Within PBEsol0, PbSnSe₂ (space group P1̄) is found to have a theoretical widest gap near the Fermi level of 0.893 eV and a theoretical gap between filled and empty levels of 0.893 eV.